Calculated properties

Off-center N on W's site in tetragonal pentatungsten trisilicide (W<sub>5</sub>Si<sub>3</sub>) (space group I4/mcm) (W on Wyckoff site 16k) was studied in GGA-PBEsol (remark: not checked against measurements), where its formation energy relative to that of N's most stable site (extreme W-rich limit, where a native defect costs no energy) equals 1.48 eV, its formation energy relative to that of N's most stable site (extreme Si-rich limit, where a native defect costs no energy) equals 0.82 eV and its formation energy relative to that of N's most stable site (chemical potentials midway between their two extremes) equals 0.82 eV.